- amorphous Ta2O5 surface at a coverage of 4.7 OH per nm², Cl atom (bonded to Mo; accepting an H bond from O; Cl-Mo 2.42 Å) of intact adsorbed MoO2Cl2, coverage 0.79 × 10¹⁴ cm⁻²: r2SCAN+rVV10 (remark: one small patch, and a learned potential made the glass; the surface is metastable, as it has a lower form) hydrogen-bond length from H to its acceptor (accepted from O) 2.22 Å, height above the adsorbate-free surface's top heavy atom -0.4 Å